DFT results

Al₂MoO₆ (No. 136), Mo-site Sm (Sm_Mo), in the growth that favours it most
functional: r²SCAN with HSE06 band edges
remark: further charges may be stable
formation energy at the VBM for charge state -2: 10.08 eV
formation energy at the VBM for charge state -3: 11.17 eV